## V_Ga near the Al2O3/In0.5Ga0.5As(001) interface with As termination, 5.4 Å into the In0.5Ga0.5As from interface 2, the lower As-terminated (001) face of In0.5Ga0.5As against Al2O3, at a site bonded to 4 As
HISS results
remark: one site in one model; shallow levels aren't counted; the defect moves or rebonds away from this site; includes a wider rearrangement of the stack
stable charge state q at EF = EV (In0.5Ga0.5As): 1 e
equilibrium charge state with EF at the conduction band edge of In0.5Ga0.5As: -1 e

## As_Ga near the interface of pseudomorphic In0.5Ga0.5As on InP(001), 5.2 Å into the In0.5Ga0.5As from interface 1, at a site bonded to 4 As
HISS results
remark: one site in one model; shallow levels aren't counted
stable charge state q at EF = EV (In0.5Ga0.5As): 2 e
equilibrium charge state with EF at the conduction band edge of In0.5Ga0.5As: 0.00 e